DFT results

compound & symmetry & system & theory & remark & result \\
\hline
W$_2$N$_3$ & No. 8 & P interstitial defect (P$_{i}$) & DFT-r2SCAN & with the framework broken & binding energy of one added P atom -3.11 eV \\
Ti$_5$TaC$_3$ & No. 12 & P interstitial defect (P$_{i}$) & DFT-r2SCAN & - & binding energy of one added P atom -0.03 eV; volume that one added P atom takes up 10.5 Å³; change of the cell's net moment with one P atom added 0.00 μB \\
Ti7SiN8 & Fm-3m & interstitial P & DFT-r2SCAN & with one N atom pushed out of its site, with the framework broken & binding energy of one added P atom -6.03 eV \\
Ag$_2$BeSnTe$_4$ & No. 121 & P interstitial defect (P$_{i}$) & r²SCAN+rVV10 & - & binding energy of one added P atom -1.51 eV; volume that one added P atom takes up 20.9 Å³; change of the cell's net moment with one P atom added 0.91 μB \\
Ti8C3N2 & C2/m & interstitial P & DFT-r2SCAN & with one N atom pushed out of its site, with the framework broken & binding energy of one added P atom 1.01 eV \\
Hg$_2$BeTe$_3$ & No. 36 & P interstitial defect (P$_{i}$) & r²SCAN+rVV10 & - & binding energy of one added P atom -2.17 eV; volume that one added P atom takes up 21.5 Å³ \\
AlRuO4 & P21/c & interstitial P & DFT-r2SCAN & may include the filling of a band, with the framework broken & binding energy of one added P atom 4.77 eV \\
CoNi$_7$Si$_8$ & No. 2 & P interstitial defect (P$_{i}$) & DFT-r2SCAN & with the framework broken & binding energy of one added P atom -2.42 eV \\
Ti$_6$N & No. 162 & P interstitial defect (P$_{i}$) & DFT-r2SCAN & - & binding energy of one added P atom 1.36 eV; volume that one added P atom takes up 17.9 Å³; change of the cell's net moment with one P atom added 0.00 μB \\
monoclinic SrBiO$_3$ & - & P interstitial defect (P$_{i}$) & DFT-r2SCAN & may include the filling of a band, with the framework broken & binding energy of one added P atom 4.88 eV \\
ZrGe2 & Cmcm & interstitial P & DFT-r2SCAN & sensitive to the k-mesh & binding energy of one added P atom -3.76 eV \\
Fe$_7$Pt$_6$ & No. 166 & P interstitial defect (P$_{i}$) & DFT-r2SCAN & - & binding energy of one added P atom -0.75 eV; volume that one added P atom takes up 20.6 Å³; change of the cell's net moment with one P atom added -0.92 μB \\
Mg$_2$C$_3$ & No. 12 & P interstitial defect (P$_{i}$) & DFT-r2SCAN & - & binding energy of one added P atom -3.83 eV; volume that one added P atom takes up 33.1 Å³; change of the cell's net moment with one P atom added 1 μB \\
BaZnBiAs & No. 139 & P interstitial defect (P$_{i}$) & r²SCAN+rVV10 & - & binding energy of one added P atom -1.02 eV; volume that one added P atom takes up 24.2 Å³; change of the cell's net moment with one P atom added 0.00 μB \\
hexagonal ErNi2Al3 & P6/mmm & interstitial P atom & DFT-r2SCAN & 4f moments left out & binding energy of one added P atom 0.40 eV; volume that one added P atom takes up 12.8 Å³; change of the cell's net moment with one P atom added 0.00 μB \\
Hf$_3$N & No. 167 & P interstitial defect (P$_{i}$) & DFT-r2SCAN & - & binding energy of one added P atom 0.81 eV; volume that one added P atom takes up 14.9 Å³; change of the cell's net moment with one P atom added 0.00 μB \\
Zr3Al3C5 & P63/mmc & interstitial P & DFT-r2SCAN & with one C atom pushed out of its site & binding energy of one added P atom -4.02 eV; volume that one added P atom takes up 17.8 Å³ \\
MnNi$_{15}$Zn$_4$ & No. 123 & P interstitial defect (P$_{i}$) & DFT-r2SCAN & - & binding energy of one added P atom 0.10 eV; volume that one added P atom takes up 17.5 Å³; change of the cell's net moment with one P atom added -3.35 μB \\
ScTi$_2$Al$_5$ & No. 139 & P interstitial defect (P$_{i}$) & DFT-r2SCAN & with the framework broken & binding energy of one added P atom -0.65 eV \\
TaMoC & No. 12 & P interstitial defect (P$_{i}$) & DFT-r2SCAN & with the framework broken & binding energy of one added P atom -2.18 eV \\
Hf$_2$ZrNi$_4$Si$_4$ & No. 71 & P interstitial defect (P$_{i}$) & DFT-r2SCAN & with the framework broken & binding energy of one added P atom -1.98 eV \\
Zr3RuO & Cmcm & interstitial P & DFT-r2SCAN & with one O atom pushed out of its site, with the framework broken & binding energy of one added P atom 0.41 eV \\
HfTiN$_2$ & No. 166 & P interstitial defect (P$_{i}$) & DFT-r2SCAN & with one N atom pushed out of its site & binding energy of one added P atom -6.54 eV; volume that one added P atom takes up 21.4 Å³ \\
α-Si$_3$N$_4$ & No. 159 & P interstitial defect (P$_{i}$) & DFT-r2SCAN & - & binding energy of one added P atom -5.61 eV; volume that one added P atom takes up 7.1 Å³; change of the cell's net moment with one P atom added 1 μB \\